According to transition-state theory on ωB97M-V//r²SCAN+rVV10, the reaction Mo(cht)(CO)2* + H2 → MoH(cht)(CO)2* + H* (with that H on an atom that held the fragment) on amorphous Si3N4 slab with coverages of 4.3 NH2 nm⁻² and 4.3 NH nm⁻², holding the Mo(cht)(CO)2 fragment left when Mo(cht)(CO)3 loses CO (1.16 nm² cell, gas at 10 Pa) (remark: not checked against measurements; a lower path may exist; its edge-sharing tetrahedra may be unusually reactive; one patch of a glass that a learned potential made; the adsorbed and transition states count from slightly different forms of the surface; the reference surface relaxed to a lower form; the slab has a lower form; with estimated vibrations) has a base-10 logarithm of the unimolecular rate constant from the adsorbed state in s⁻¹ at 250 °C of 1.8.
According to transition-state theory on rev-vdW-DF2//r²SCAN+rVV10, the reaction O-[C4H12NSi]* + Ru(EtCp)(dmpd) → O-Ru(EtCp)* + [C4H12NSi]dmpd (Ru(EtCp)(dmpd) = (2,4-dimethylpentadienyl)(ethylcyclopentadienyl)ruthenium) at a full inhibitor layer of bis(dimethylamino)dimethylsilane (bound by SiMe2(NMe2)2 + H* → SiC4H12N* + C2H7N; 0.7 per nm²) on methylated amorphous SiO2 (a model of SiOCH), with 2.8 Si-CH3 and 1.4 OH per nm² (1.45 nm² cell, gas at 10 Pa) (remark: not checked against measurements; a higher saddle may lie on the way; one patch of a glass that a learned potential made; the slab may have a lower form; with estimated vibrations) has a base-10 logarithm of the unimolecular rate constant from the adsorbed state in s⁻¹ at 250 °C of -17.4.